Simulation summary

PBE gives Hf₂Mo₂C₃ (R3m) a D(E) averaged from about 0.4 eV below to about 0.4 eV above EF of 0.478 states/eV per atom.
PBEsol gives a neutral oxygen vacancy in Hf₂CO (R-3m) (28 atoms/cell) a D(E) averaged from about 0.4 eV below to about 0.4 eV above EF of 0.295 states/eV per atom.
PBEsol gives a sulfur dopant on a phosphorus site (next to 4 Mo and 2 Ti) in TiMoP₂ (Imm2) (1/18 substitution) a D(E) averaged from about 0.4 eV below to about 0.4 eV above EF of 0.309 states/eV per atom.
r2SCAN+rVV10 predicts that a neutral silicon-on-cobalt antisite defect in CoNi₂Si₆ (C2/m) (36 atoms/cell) has a D(E) averaged from about 0.4 eV below to about 0.4 eV above EF of 0.245 states/eV per atom.
r²SCAN predicts that SiSn (Cm) has a D(E) averaged from about 0.4 eV below to about 0.4 eV above EF of 0.087 states/eV per atom.
PBEsol predicts that CsCl-type MgPd (Pm-3m) has a D(E) averaged from about 0.4 eV below to about 0.4 eV above EF of 0.367 states/eV per atom.
LAK gives L12 Pt₃Zn (Pm-3m) a D(E) averaged from about 0.4 eV below to about 0.4 eV above EF of 0.765 states/eV per atom.
PBE gives Sb substituting for Sn (site 2 of 2) in Sn4Bi2Se7 (C2/m) (25% Sb) (remark: doubtful) a D(E) averaged from about 0.4 eV below to about 0.4 eV above EF of 0.250 states/eV per atom.
PBEsol predicts that an aluminum dopant on a tin site (next to 3 Ge and 1 Si) in Sn₂SiGe₃ (P3m1) (1/8 substitution) has a D(E) averaged from about 0.4 eV below to about 0.4 eV above EF of 0.152 states/eV per atom.
PBE gives a vanadium dopant on a hafnium site (next to 2 C and 1 N) in Hf₂Ti₂CN (Pm) (dopant: V, 12.5%) a D(E) averaged from about 0.4 eV below to about 0.4 eV above EF of 0.559 states/eV per atom.
PBEsol gives a neutral silicon vacancy (next to 2 Ge, 3 Mo, 3 Si and 2 W) in W₂MoGe₂Si₄ (Fmm2) (27 atoms/cell) a D(E) averaged from about 0.4 eV below to about 0.4 eV above EF of 0.359 states/eV per atom.
MS2 predicts that Ta₂Pt₂SSe₇ (Pm) has a D(E) averaged from about 0.4 eV below to about 0.4 eV above EF of 0.341 states/eV per atom.
PBEsol predicts that Sn substituting for Al (site 1 of 2) in Al4Hf3C6 (R-3m) (6.25% Sn) has a D(E) averaged from about 0.4 eV below to about 0.4 eV above EF of 0.121 states/eV per atom.
r²SCAN predicts that an aluminum dopant on a silicon site (site 2 of 4) in Ti₃PtSi₄ (Pm) (dopant: Al, 12.5%) has a D(E) averaged from about 0.4 eV below to about 0.4 eV above EF of 0.522 states/eV per atom.
LDA (VWN) predicts that IrCo₂Pt₃ (P-3m1) has a D(E) averaged from about 0.4 eV below to about 0.4 eV above EF of 1.260 states/eV per atom, a spin polarisation near the Fermi level of -31.31 % and a maximum site-projected spin moment of 1.826 μB.
optB88-vdW predicts that a neutral selenium-on-sulfur antisite defect (site 7 of 7) in Ta₂W₂S₇Se (P3m1) (36 atoms/cell) has a D(E) averaged from about 0.4 eV below to about 0.4 eV above EF of 0.328 states/eV per atom.
PBE+D3(BJ) gives an aluminum dopant on a niobium site in TaNbSe₂Te₂ (P-6m2) (1/4 substitution) a D(E) averaged from about 0.4 eV below to about 0.4 eV above EF of 0.707 states/eV per atom.
PBE predicts that Ni substituting for Co in RhCoAl2 (P4/mmm) (12.5% Ni) has a D(E) averaged from about 0.4 eV below to about 0.4 eV above EF of 0.379 states/eV per atom, a spin polarisation near the Fermi level of 11.90 %, a net spin magnetization integrated over the cell of 2.218 μB and a maximum site-projected spin moment of 0.404 μB.
PBEsol predicts that AuAg₂ (Cm) has a D(E) averaged from about 0.4 eV below to about 0.4 eV above EF of 0.260 states/eV per atom.
PBEsol predicts that a neutral titanium vacancy (site 3 of 3) in Ti₅CP₄ (C2/m) (30 atoms/cell) has a D(E) averaged from about 0.4 eV below to about 0.4 eV above EF of 0.460 states/eV per atom.
PBEsol gives an iron dopant on a silicon site (site 6 of 7) in SnSi₇C₆Ge₂ (Pm) (dopant: Fe, 14.3%) a D(E) averaged from about 0.4 eV below to about 0.4 eV above EF of 0.213 states/eV per atom and a spin polarisation near the Fermi level of -28.97 %.
vdW-DF-C09 gives a nickel dopant on a cobalt site in MnCo₂Ge (Fm-3m) (dopant: Ni, 12.5%) a D(E) averaged from about 0.4 eV below to about 0.4 eV above EF of 0.510 states/eV per atom, a net spin magnetization integrated over the cell of 20.23 μB and a maximum site-projected spin moment of 3.040 μB.
GFN1-xTB (tight binding) gives As substituting for Se (next to 1 Nb and 2 W) in NbWSe4 (Pmma) (1 in 16) a D(E) averaged from about 0.4 eV below to about 0.4 eV above EF of 0.735 states/eV per atom.
PBE gives a neutral Pd vacancy in PdAgCu2 (P4/mmm) (32-atom cell) a D(E) averaged from about 0.4 eV below to about 0.4 eV above EF of 0.300 states/eV per atom.